DFT results

Calculations on Al9Sb5Te6 [Pmm2] (temperature: 300) with r²SCAN+rVV10 yield a lattice thermal conductivity along the c axis at 300 K (BTE, r2SCAN) of 2.17 W m-1 K-1.

With PET-MAD, anharmonic (SCPH), on a structure that the potential relaxed and DFT didn't, we obtain for Ag4AsSe4Cl [I-4] (temperature: 600) a static frequency of the softest supercell mode at 600 K from SCPH with an MLIP of 17 cm^-1, a static frequency of the softest cell-doubling mode at 600 K (SCPH, machine-learned potential) of 17 cm^-1, a static frequency of the lowest-lying zone-centre optic mode at 600 K by SCPH with a machine-learning interatomic potential of 25 cm^-1, a lattice anharmonicity σ for thermal plus zero-point displacements at 600 K by SCPH with a machine-learning force field of 0.50, a SCPH atomic volume at 600 K using a machine learning interatomic potential of 25.60 Å3/atom and a F_vib(600 K, SCPH, MLIP) of -226.4 meV per atom.